DFT results

Formula	Space group	Case	Functional	Theoretical Eg^dir [eV]
Ag2ZnSiSSe3	Cm	+1.2% biaxial strain in the (001) plane	HSE06	1.888
Pb5S2SeTe2	I4mm	-	mTASK	1.557